DFT results

DFT (PBE) run on monoclinic Sn3HfO8 in Pm finished: mean distance d_avg of the 5 nearest atoms from the Sn site = 2.041 Å